With r²SCAN+D3(BJ), we obtain for Zr₂S₃OI₄ (P1) an electron band mass of 1.91 m0.